1. ZrSiS (P4/nmm): r2SCAN+rVV10 density 4.94 g/cm³, energy above competing phases -118 meV/atom, cohesive energy 6.02 eV/atom, states at Fermi level 0.12 per eV per atom; vs lab value: density = 4.96 g/cm³ (tetragonal, calculated from X-ray cell)
2. Ca2GaPbN (P21/m): r2SCANh density 5.65 g/cm³, energy above competing phases 34 meV/atom
3. monazite-type NdAsO₄: DFT (r2SCAN) density 5.89 g/cm³, energy above competing phases 8 meV/atom
4. rubidium mercury bromide (Rb₂Hg₃Br₈) (C2/m): r2SCAN+rVV10 density 4.98 g/cm³, energy above competing phases 41 meV/atom, cohesive energy 2.19 eV/atom
5. Mg(IO₃)₂ (P2₁): DFT (r2SCAN) density 4.65 g/cm³, energy above competing phases -116 meV/atom, cohesive energy 3.36 eV/atom
6. hafnium niobium silicide (Hf₅NbSi₄) (P4/m): DFT (r2SCAN) density 10.37 g/cm³, energy above competing phases 3 meV/atom, cohesive energy 6.54 eV/atom, states at Fermi level 0.52 per eV per atom
7. lanthanum magnesium vanadium oxide (La₂MgVO₆) (R3̄): DFT (r2SCAN) density 6.27 g/cm³, energy above competing phases -16 meV/atom, cohesive energy 6.47 eV/atom
8. sillenite Bi₁₂GaO₂₀: DFT (r2SCAN) density 9.27 g/cm³, energy above competing phases 23 meV/atom, cohesive energy 3.95 eV/atom, states at Fermi level 0.38 per eV per atom
9. TmMoO₄F (P2₁/c): hybrid DFT (HSE06) density 6.11 g/cm³, energy above competing phases 3 meV/atom
10. α-As₂Se₃: r2SCAN+D4 density 4.83 g/cm³, energy above competing phases -32 meV/atom; vs lab value: density = 4.85 g/cm³ (monoclinic, single crystal, 293 K)
11. scandium magnesium cobalt boride (ScMgCo₄B₄) (P4/mmm): DFT (r2SCAN) density 5.87 g/cm³, energy above competing phases 21 meV/atom, cohesive energy 5.30 eV/atom, states at Fermi level 0.45 per eV per atom
12. intermetallic Mg₄Cu (P4/mbm): DFT (r2SCAN) density 2.62 g/cm³, energy above competing phases 62 meV/atom, cohesive energy 2.14 eV/atom, states at Fermi level 0.41 per eV per atom
13. Ag7Cd4NiGe4S16 (P1): r2SCANh density 4.77 g/cm³, energy above competing phases 16 meV/atom
14. Be₈Al₈MoSi₇N₂₄ (P1): DFT (r2SCAN) density 3.45 g/cm³, energy above competing phases 89 meV/atom, cohesive energy 5.77 eV/atom
15. bismuth indium sulfide (Bi₃In₄S₁₀) (P1̄): r2SCAN+rVV10 density 5.98 g/cm³, energy above competing phases -1 meV/atom, cohesive energy 3.52 eV/atom
16. Pb₇GeO₁₆ (Immm): DFT (r2SCAN) density 9.15 g/cm³, energy above competing phases 41 meV/atom, cohesive energy 3.91 eV/atom, states at Fermi level 0.04 per eV per atom